## Mg₁₇GaAl₁₁H (space group No. 1), no spin
r2SCAN results
enthalpy of formation: -0.02 eV atom⁻¹

## W₂N (space group No. 194)
r²SCAN+rVV10 results
modulus of rigidity: 143 GPa
Young's modulus: 381 GPa
measured: W2N (fcc, Fm-3m): Young's modulus = 388 GPa (N-deficient film, residual compressive stress 1.78 GPa)

## Zn₄Se₃S (space group No. 160)
HSE06 results
computed band gap: 2.40 eV

## LiInGeO4 (space group Pnma)
r²SCAN (on a learned potential's structures, which DFT didn't relax again where its forces were small, with any size correction from that potential's own relaxations) results
remark: here with no correction for the supercell's size
3D migration barrier of interstitial H: 0.993 eV

## TlScO2 (space group Pmmn)
G₀W₀@r²SCAN results
bandgap calculated with G0W0: 1.43 eV

## PtICl (space group No. 166), (123̄2) face
r²SCAN+rVV10 results
specific surface energy: 0.18 J m⁻²

## Y₂Ir₂Al (space group No. 71), (013) face
r2SCAN results
specific surface energy: 1.49 J m⁻²

## CuBe₂GaS₄ (space group No. 82)
r2SCAN results
bulk elastic modulus: 93 GPa

## CaPbBi₄Nb₄O₁₈ (space group No. 8)
HSE06 results
computed band gap: 3.50 eV

## Sr₄Ni (space group No. 63)
r²SCAN+rVV10 results
enthalpy of formation: 0.03 eV atom⁻¹

## γ-GaSe (space group No. 160)
r²SCAN+rVV10 results
net magnetization: 0.00 μB per atom

## CdNiFe₄O₈ (space group No. 160)
r²SCAN+U results
net magnetization: 0.86 μB per atom